First-principles data

Compound & Space group & Case & Functional & Result & experimental value \\
\hline
orthorhombic Ba$_2$RhH$_5$ & Pmn2$_1$ & - & DD-r2SCANH with spin-orbit coupling & lowest direct band-to-band transition energy minus band gap in DD-r2SCANH 0.05 eV & - \\
orthorhombic HfNiBe & Cmcm & - & r²SCAN & formation energy from the elements -0.35 eV per atom & - \\
orthorhombic Ti$_2$Ni$_2$GeSi & Pmc2$_1$ & - & GGA-PBE & volume per atom 13.6 Å3/atom & - \\
Sr2Fe2O5 & Fmmm & - & r2SCAN+U & formation energy from the elements -2.39 eV per atom & Sr2Fe2O5 (Ima2): formation enthalpy -509.6 kcal/mol, or -2.455 eV/atom (298 K) \\
triclinic K$_4$PbO$_3$ & P-1 & - & a fit to the RPA's screening (on r2SCAN's bands) & inverse range of the dielectric screening 1.21 Å⁻¹ & - \\
rhombohedral Hf$_{14}$Bi & R-3 & - & a learned potential, quasi-harmonic to first order, on a structure that the potential relaxed and DFT didn't & MLIP-predicted c-axis CTE at 300 K 6.2 ppm/K & - \\
Ni2CuIn4Ga & R-3m & no spin & r²SCAN & volume per atom 17.8 Å3/atom & - \\
tetragonal CsNa$_4$Cu & I4/mcm & - & r²SCAN & formation energy from the elements 0.17 eV per atom & - \\
orthorhombic La$_4$Al$_5$Si$_3$H$_4$ & Pmm2 & - & r²SCAN & formation energy from the elements -0.56 eV per atom & - \\
trigonal LiCaYF$_6$ & P-3 & - & r²SCAN & volume per atom 11.4 Å3/atom & - \\
orthorhombic BeMnO$_3$ & Fddd & - & r2SCAN+U & computed E$_{gap}$ 2.22 eV & - \\
OsAsSe & P213 & - & GGA-PBE & calculated density 10.39 g/cc; energy relative to competing phases 233 meV per atom; atomization energy per atom 4.65 eV per atom; density of states at the Fermi energy 1.49 per eV per atom & OsAsSe (arsenopyrite type, P21/c): density 10.77 g/cm³ (298 K, X-ray density) \\
rhombohedral KNa(BH$_4$)$_2$ & R-3m & - & r²SCAN & formation energy from the elements -0.42 eV per atom & - \\
tetragonal RbYTe$_5$ & P4bm & - & HSE & computed lowest direct bandgap 0.97 eV & - \\
TlMnP3O9 & Pnma & - & r²SCAN & volume per atom 15.2 Å3/atom & - \\
orthorhombic K$_2$Na(OH)$_3$·6H$_2$O & Cmm2 & - & r2SCAN+rVV10 & calculated density 1.89 g/cc; energy relative to competing phases 9 meV per atom; atomization energy per atom 3.60 eV per atom & - \\